α-quartz SiO2 (P3221), S on O's site, charge +1, spin 1/2, about C1 symmetry, nucleus: O with 2 Si at 1.59 to 1.64 Å, 2.9 Å from the atom with the most spin; r2SCAN on HSE06 geometries; quadrupole coupling eQVzz/h of ¹⁷O: -5.03 MHz; net spin on the atom (in its Voronoi cell): 0.031 electrons
monoclinic HfO2 (P2_1/c, No. 14), substitutional Co impurity at the Hf site, charge +2, spin 3/2, about C1 symmetry, nucleus: O with 1 Co at 1.84 Å and 2 Hf at 2.11 to 2.15 Å, 1.84 Å from the atom with the most spin; r2SCAN on HSE06 geometries (remark: a lower, rearranged state exists; the ground state is unsure); quadrupole coupling eQVzz/h of ¹⁷O: -6.74 MHz; net spin on the atom (in its Voronoi cell): 0.063 electrons